AgMgSr in Pnma / PBE / elastic shear modulus: 14 GPa / modulus of elasticity in tension: 38 GPa
PdH in Fm-3m / PBEsol / crystallographic density D_x: 10.57 g/cm3 / DOS(E_F): 0.23 per eV per atom
CoHf4P in P4/mcc / r2SCAN / V/N: 17.8 Å³ per atom
SrAlO(BO3) in P212121, compare: mixture / RPBE / DFT-RPBE band gap energy E_g: 4.23 eV
CuDy2RbSe4 in Cmcm / HSE06 (remark: 4f levels left out) / theoretical band gap: 1.73 eV
NaCrTiO4 in P1 / r²SCAN+U / V/N: 12.1 Å³ per atom
Fe2O5P in C2/c, element: Fe / PBEsol+U+V / average linear-response Hubbard U: 6.89 eV / linear-response inter-site V averaged over the ligands: 1.12 eV / d-projected weight at the valence-band maximum (VBM) within PBEsol+U+V: 30 %
monoclinic double perovskite FeMnLa2O6 / r2SCAN / V/N: 12.1 Å³ per atom
NiAs-type BiPt in P63/mmc / r2SCAN / elastic shear modulus: 32 GPa / modulus of elasticity in tension: 88 GPa
NaLaAu4O8 in I-4 / r2SCAN / net magnetization: 0.00 Bohr magnetons per atom
HgCaF4 in P4/mmm / r2SCAN / E_form: -2.93 eV per atom
MnRbBrCl3 in R3 / r2SCAN / V/N: 29.9 Å³ per atom